Simulation summary

According to r²SCAN+rVV10, Ta(110) under 3% of biaxial compression has a surface d-band centre of Ta, referenced to the Fermi energy of 1.27 eV.